Simulation summary

HgIn3 (R-3m) by r²SCAN → D_calc 8.53 g cm⁻³, E_coh per atom 1.92 eV atom⁻¹, density of states at the Fermi level 0.40 per eV per atom
CsHF2 (Pmn21) by r²SCAN → D_calc 3.67 g cm⁻³, ΔE vs. competing phases 22 meV/atom, E_coh per atom 3.58 eV atom⁻¹; vs lab value: CsHF2 (I4/mcm): density 3.86 g/cm³
Ba2PdTe (R-3m) by r2SCAN+rVV10 → D_calc 5.50 g cm⁻³, E_coh per atom 4.06 eV atom⁻¹
SrAuCd (Pnma) by r²SCAN → D_calc 8.43 g cm⁻³, ΔE vs. competing phases -29 meV/atom, E_coh per atom 2.75 eV atom⁻¹, density of states at the Fermi level 0.51 per eV per atom